Calculated properties

crystal, system, theory, remark, stable charge state at the VBM of Si₀.₇₅Ge₀.₂₅ [e], lowest-energy charge state with the Fermi level at the Si₀.₇₅Ge₀.₂₅ CBM [e]
B on Si's site near the interface of HfO2/SiO2 on Si0.75Ge0.25(001) strained to Si, "0.0 Å into the Si0.75Ge0.25 from interface 1, the upper (001) face of Si0.75Ge0.25 against SiO2", HISS, one site in one model; shallow levels aren't counted, 0.00, -1